{"formula": "MoPt2Zn", "sg": "Pmma, no. 51", "case": "nonmagnetic calculation", "xc": "DFT-r2SCAN", "E_f [eV atom⁻¹]": -0.4}
{"formula": "zinc aluminum telluride", "sg": "C222_1, no. 20", "xc": "DFT-r2SCAN", "E_f [eV atom⁻¹]": -0.5}